r2SCAN+rVV10 predicts that the reaction La* + Cl* + Htfac(g) → La(tfac)* + HCl(g) (tfac = trifluoroacetylacetonate) at a top La atom (originally bonded to 8 Cl) on LaCl3(10-10) slab (surface area of 1.96 nm² per cell) (remark: not checked against measurements) has a reaction energy of ligand uptake of -0.17 eV.

GGA-PBEsol predicts that Pt solute at the Σ5(210)[001] STGB in fcc Rh (one segregated atom for every 0.81 nm² of boundary) (remark: only its sign in r2SCAN was checked against measurements) has a free-surface minus interface segregation energy per solute atom (Rice-Wang, negative = embrittling), with the most stable site on either fracture surface of -0.12 eV.

r2SCAN on r2SCAN+rVV10 geometries gives a Cl atom (bonded to Zr; 1.7 Å above the adsorbate-free surface's top heavy atom) of intact adsorbed ZrCl4 on clean a-Al2O3 slab (0.90 nm⁻² coverage) (remark: one small patch, and a learned potential made the glass; at best metastable, as a reacted form is lower) a Cl Bader charge (ground state) of -0.60 e, an atoms-in-molecules (AIM) charge on Cl with the core vacancy present and its charge counted of 0.08 e and an adsorbate's uptake of Bader electrons in response to core ionisation (overstates the charge transfer) of 0.15.

r²SCAN gives a substitutional W impurity at the Hf site complexed with an interstitial H atom in monoclinic HfO2 (spin magnetic moments of 2 and 1 μB in charge states -1 and -2, respectively, metastable in charge state -2) (remark: one charge would lose its carrier to a band) a mass-weighted atomic displacement between the relaxed -1 and -2 charge states of 3.38 amu^½ Å and a max. atomic displacement, -1/-2 of 0.29 Å.

r2SCAN+rVV10 gives the band of the rock of CH3 bonded to Si (mixed with the antisymmetric Si-C stretch of CH3 bonded to Si; the 3rd highest in wavenumber of 3 such; 2 modes per cell) at the reacting site after the step SiMe3Cl → SiMe3* + Cl* on clean silicon (100) surface with p(2×2) dimer buckling (in-plane cell area of 1.2 nm²) (remark: the product may have lower forms) a ν̃_harm of the band's lowest-wavenumber component of 677 cm-1 and a position of the band's highest-lying mode in the harmonic approximation of 699 cm-1.

ωB97X-D3(BJ) predicts that the protolytic cleavage of a ligand from Al(CH3)2Cl by CH3C(O)OH yielding Al(CH3C(O)O)(CH3)2 and HCl in the gas phase has a distance between the newly bonded Al and O atoms in the first product of 1.92 Å, a Mayer bond order between the newly bonded Al and O atoms in the first product of 1.21, a partial atomic charge (Hirshfeld) on Al in product 1 of 0.55 e, a length of the new hydrogen–chlorine bond in the second reaction product of 1.28 Å and a second-product Mayer bond order for the newly created H–Cl bond of 0.99.

rev-vdW-DF2 predicts that an ordered monolayer of the alkene C8H7F9 (Ge-H* + R-CH=CH2 → Ge-CH2CH2R*, R = 1H,1H,2H,2H-perfluorohexyl) on H-passivated Ge(100)-2×1 surface with H–Ge–Ge–H dimers (coverage 3.13 molecules nm⁻², 2 per surface cell) (remark: this kind of calculation missed its lab check; such tilts were far too large) has a tail tilt ⟨θ⟩ from the surface normal of 42 deg.

optB88-vdW on rev-vdW-DF2 geometries gives an ordered monolayer of the amine C12H27N (R-NH2 → RNH2*, R = dodecyl) on clean β-Ga2O3(010) (coverage 2.91 molecules nm⁻², 2 per surface cell) (remark: this kind of calculation missed its lab check; such changes were mostly too negative; includes a rearrangement of the surface) a work function shift ΔΦ on coating (vacuum-level step, excluding band bending) of -1.88 eV.

LAK on r2SCAN geometries predicts that an O atom (bonded to 2 Ga and 1 Zn; 3.69 Å from the defect) at interstitial H (charge +1; as a hydroxyl; nearest metals Ga at 2.4 Å, Zn at 2.4 Å, Ga at 2.7 Å, Ga at 2.7 Å and Zn at 2.9 Å) in amorphous GaZnO_x (Ga/Zn = 1/1) (remark: such values missed their lab check; a learned potential made the glass; includes a lasting rearrangement of the glass) has a NQCC C_Q for ¹⁷O of 5.39 MHz.

HSE06 on r2SCAN geometries gives an In atom (bonded to 6 O at 2.02 to 2.44 Å) in amorphous multicomponent oxide with In, Ga and Zn cations in a mole ratio of 1:4:1 (undefected host, quenched structure no. 4) (remark: such values missed their lab check, which had only other elements; a learned potential made the glass) a ¹¹⁵In quadrupole coupling C_Q (eQV_zz/h) of -301 MHz.

harmonic transition-state theory on optB88-vdW//rev-vdW-DF2 predicts that the reaction Ti(C6H6)2* → Ti(cyclo[CCHCHCHCHCH])(C6H6)* + H* on Si-terminated C54-TiSi2(111) precovered with 3.9 N(CH3)2 per nm² (in-plane cell area 1.82 nm²) (remark: the same calculation in rev-vdW-DF2 missed its lab check on clean surfaces' barriers; the surface itself rearranges; the layer rearranges into a higher form than its reference, and a lower one may exist; the search may have missed a lower arrangement of the layer; may be too fast, as any rise to the separated fragments isn't counted) has a 200 °C forward rate constant, log10(k/s⁻¹) of -6.8, a 300 °C forward rate constant, log10(k/s⁻¹) of -3.8, a 400 °C forward rate constant, log10(k/s⁻¹) of -1.6 and a base-10 logarithm of the reaction probability per incident gas molecule at 300 °C, if not blocked by the layer of -14.4.

r2SCAN+rVV10 predicts that a single chlorine atom on the (0001) face of magnesium (remark: this method missed its lab check on barriers) has an E_a for hopping along the fast-diffusion direction of 0.178 eV.

HSE06-D3(BJ)//r2SCAN+rVV10 predicts that the reaction YCl3(PMe3)* + PMe3(g) → YCl3(PMe3)2* at a top Y atom (originally bonded to 5 O) on bare (111) facet of bixbyite-structured Y2O3 (surface area of 1.94 nm² per cell) (remark: not checked against measurements; a state may be metastable) has a reaction energy of ligand uptake of -0.75 eV.

r²SCAN predicts that carbon on the oxygen site with added hydrogen near the interface of a-HfO2 on a-InGaZnO4 (depth in a-InGaZnO4 = 6.7 Å, relative to interface 1) (remark: one site in one model; shallow levels aren't counted; the passivant doesn't stay bonded at the defect; a nearby site is lower; a lower state of another sort isn't counted; includes a wider rearrangement of the stack) has a charge state stable throughout the band gap of amorphous InGaZnO4 of 7 e.

PBE0-D3(BJ)//ωB97X-D3(BJ) predicts that the gas-phase dissociative electron attachment e⁻ + SnF(hmds) → SnF⁻ + hmds (hmds: bis(trimethylsilyl)amido) (remark: not checked against measurements) has a thermochemical onset at 0 K of 2.32 eV.

r²SCAN predicts that a Zn atom (bonded to 4 O; 2.88 Å from the defect) at interstitial H (charge -1; as H on metal; nearest metals Zn at 1.6 Å, Zn at 1.8 Å, Zn at 2.9 Å, In at 3.3 Å and Ga at 3.5 Å) in amorphous In-Ga-Zn oxide (In:Ga:Zn = 1:2:1) (remark: not checked against measurements; a learned potential made the glass; usually not the lowest form at this charge; includes a lasting rearrangement of the glass; without the cell's charged background, about 0.2 eV higher per unit of positive charge; with the core hole its sign may differ) has an initial-state zinc 1s core-electron binding energy minus its mean value in the film without defects of -0.33 eV and an initial-state Zn 1s core-level binding energy shift relative to the same atom in the defect-free structure of 0.16 eV.

r²SCAN gives a Zn atom (bonded to 3 O; to 4 O without the defect; 1.86 Å from the defect) at an O vacancy (charge 0; the missing O was bonded to 1 Ga and 3 Zn; nearest metals Zn at 1.7 Å, Zn at 1.8 Å, Zn at 1.9 Å, Ga at 3.0 Å and Zn at 3.2 Å) in amorphous GaZnO_x (Ga/Zn = 1/2) (remark: such values missed their lab check; a learned potential made the glass; includes a lasting rearrangement of the glass) an electric quadrupole interaction constant C_Q(⁶⁷Zn) of 12.4 MHz and an asymmetry η_Q of the quadrupole coupling tensor of 0.32.

HSE06 gives Sn on C's site next to interstitial H in C (space group Fd-3m) (in its lowest form at each charge) (remark: the pair may not be bound) a relaxation volume for q = -1, E_F at the VBM of 21.5 Å3, an Ω_rel for q = -1 with E_F at the conduction-band minimum of 20.7 Å3, a min. slope of formation energy vs. (001) biaxial tensile strain across orientational variants of the defect, q = -1, E_F = VBM of -1219 meV/%, a max. slope of formation energy vs. (001) biaxial tensile strain across orientational variants of the defect, q = -1, E_F = VBM of -899 meV/%, a minimum ∂E_form/∂ε over orientations, uniaxial tension along [110] with lateral relaxation, charge state -1, Fermi level at E_v of -742 meV/% and a maximum strain derivative of the defect formation energy over orientations, uniaxial tension along [110], charge state -1, Fermi level at the VBM of -427 meV/%.

r2SCAN on HSE06 geometries predicts that a substitutional As impurity at the Si site complexed with a substitutional F impurity at the C site in 4H-SiC (4H polytype, charge +1, spin 1/2, on the hexagonal site of Si and the quasi-cubic site of C, about C1 symmetry, nucleus: Si with 4 C at 1.88 to 1.90 Å, 2.96 Å from the atom with the most spin) has an atomic spin population (Voronoi partitioning) of 0.024 electrons.

DD-PBE0 on HSE06 geometries gives a substitutional Sc impurity at the Hf site complexed with an O vacancy defect in HfZrO4 (space group Pc, monoclinic) (polar orthorhombic phase, Hf and Zr in alternate (001) planes, charge +2, spin 1/2, on the O site with 2 Hf and 1 Zr at a mean 2.11 Å, about C1 symmetry, nucleus: Hf with 7 O at 2.06 to 2.26 Å, 3.16 Å from the atom with the most spin) an atomic spin population (Voronoi partitioning) of -0.004 electrons.

optB88-vdW//rev-vdW-DF2 gives AlH(CH3)2 on Al/Ni-terminated NiAl(110) with preadsorbed acac (2.4 nm⁻²) (1.64 nm² cell, acac: acetylacetonate) (remark: the same calculation in rev-vdW-DF2 missed its lab check on clean surfaces; an adsorbed state may be short-lived; the clean surface's cell may differ in width) a weakening of adsorption relative to the clean surface (positive if weaker) of 0.08 eV.

HSE06-D3(BJ)//r2SCAN+rVV10 gives the etch step (*NH)2(*O)SiF + HF(g) + NH3(g) → (*NH)2SiF2 + *OH + NH3(g) (HF breaking the Si-O back bond, with NH3 as the proton's relay; NH in place of two of the site's O neighbours) on α-cristobalite SiO2(101) surface with 4.9 single silanols/nm² (simulation cell of 1.63 nm²) (remark: not checked against measurements) a reaction energy from separated reactants to separated products of 0.12 eV and a ΔE on going from isolated reactants to isolated products at the preferred site among those tested of -0.10 eV.

optB88-vdW//rev-vdW-DF2 predicts that the reaction ScCp2* → Sc(cyclo[CCHCHCHCH])(Cp)* + H* on Sc/Si-terminated ScSi(010) (axes c < a < b) (remark: the same calculation in rev-vdW-DF2 missed its lab check) has an activation barrier relative to the adsorbed reactant of 0.73 eV.

HSE06 gives B on Ga's site next to a vacancy of As in zinc-blende GaAs (space group F-43m) (net spin 0 μB at charge +1 and 1 μB at charge 0, in a metastable form at charge 0) (remark: such energies were too low in their lab check) a photon energy of vertical emission on electron capture at charge +1, if radiative of 0.20 eV, a vertical photoionisation energy for electron release from charge state 0 of 0.53 eV, a vertical PL energy, valence band hole captured by the defect at q = 0 of 0.82 eV and a vertical optical ionization energy, hole to the valence band, initial charge state +1 of 1.15 eV.